monoclinic Bi4 Pd1 Pt1 (space group No. 14) / r2SCAN+rVV10 / Re(ε) at 633 nm: -8.6 / imaginary part of the dielectric constant at a wavelength of 633 nm: 33
orthorhombic Nb1 Sn5 (space group No. 51) / DFT-r2SCAN / Re(ε) at 633 nm: -2.3 / imaginary part of the dielectric constant at a wavelength of 633 nm: 42
TiVC2 (space group P63/mmc) / DFT-r2SCAN / Re(ε) at 633 nm: 0.66 / imaginary part of the dielectric constant at a wavelength of 633 nm: 27
hexagonal Pd2 Y3 Zn3 (space group No. 189) / DFT-r2SCAN / Re(ε) at 633 nm: -6.9 / imaginary part of the dielectric constant at a wavelength of 633 nm: 12
orthorhombic Mg7 Ni5 Y1 (space group No. 44) / DFT-r2SCAN / Re(ε) at 633 nm: -6.8 / imaginary part of the dielectric constant at a wavelength of 633 nm: 15
monoclinic Ir1 S6 Ti2 (space group No. 12) / r2SCAN+rVV10 / Re(ε) at 633 nm: 11 / imaginary part of the dielectric constant at a wavelength of 633 nm: 7.5
PdPt4Te8 (space group R-3m) / r2SCAN+rVV10 / Re(ε) at 633 nm: -3.6 / imaginary part of the dielectric constant at a wavelength of 633 nm: 20
Ba2PdAu (space group P4/mmm) / DFT-r2SCAN / Re(ε) at 633 nm: 3.8 / imaginary part of the dielectric constant at a wavelength of 633 nm: 15
HfZr4Ag (space group P4/mmm) / DFT-r2SCAN / Re(ε) at 633 nm: -7.0 / imaginary part of the dielectric constant at a wavelength of 633 nm: 22
tetragonal Mg1 Rh5 Ti4 (space group No. 123) / DFT-r2SCAN / Re(ε) at 633 nm: 4.7 / imaginary part of the dielectric constant at a wavelength of 633 nm: 15
Y2RhIr4B4 (space group Fmmm) / DFT-r2SCAN / Re(ε) at 633 nm: 6.4 / imaginary part of the dielectric constant at a wavelength of 633 nm: 20
monoclinic C1 Ca2 Ge2 Ir2 (space group No. 12) / DFT-r2SCAN / Re(ε) at 633 nm: 4.2 / imaginary part of the dielectric constant at a wavelength of 633 nm: 13
SrMg3In (space group P21/m) / DFT-r2SCAN / Re(ε) at 633 nm: -8.1 / imaginary part of the dielectric constant at a wavelength of 633 nm: 26
tetragonal Bi1 In2 Ir1 La1 (space group No. 123) / r2SCAN+rVV10 / Re(ε) at 633 nm: 14 / imaginary part of the dielectric constant at a wavelength of 633 nm: 22
trigonal Hf1 Mg2 Pt3 (space group No. 164) / DFT-r2SCAN / Re(ε) at 633 nm: -11 / imaginary part of the dielectric constant at a wavelength of 633 nm: 8.0
trigonal Au2 Ca1 Ga2 Zn1 (space group No. 164) / DFT-r2SCAN / Re(ε) at 633 nm: -2.9 / imaginary part of the dielectric constant at a wavelength of 633 nm: 23
cubic Ca6 Ni1 Sr2 (space group No. 225) / DFT-r2SCAN / Re(ε) at 633 nm: -8.5 / imaginary part of the dielectric constant at a wavelength of 633 nm: 7.3
orthorhombic Ir5 Sn1 Zr2 (space group No. 55) / DFT-r2SCAN / Re(ε) at 633 nm: 19 / imaginary part of the dielectric constant at a wavelength of 633 nm: 27
CoPd (space group Pmma) / DFT-r2SCAN / Re(ε) at 633 nm: -11 / imaginary part of the dielectric constant at a wavelength of 633 nm: 25
monoclinic Ag1 In2 Mg6 (space group No. 12) / DFT-r2SCAN / Re(ε) at 633 nm: -32 / imaginary part of the dielectric constant at a wavelength of 633 nm: 19
tetragonal Au5 Mg1 Zn1 (space group No. 123) / DFT-r2SCAN / Re(ε) at 633 nm: -18 / imaginary part of the dielectric constant at a wavelength of 633 nm: 7.7
Th5Pb4 (space group P63/mcm) / DFT-r2SCAN / Re(ε) at 633 nm: 2.0 / imaginary part of the dielectric constant at a wavelength of 633 nm: 23
tetragonal Pt4 Sb3 Sr2 Zn1 (space group No. 115) / DFT-r2SCAN / Re(ε) at 633 nm: -1.3 / imaginary part of the dielectric constant at a wavelength of 633 nm: 12
Ni3Cu2Ga8 (space group Cmmm) / DFT-r2SCAN / Re(ε) at 633 nm: -5.5 / imaginary part of the dielectric constant at a wavelength of 633 nm: 16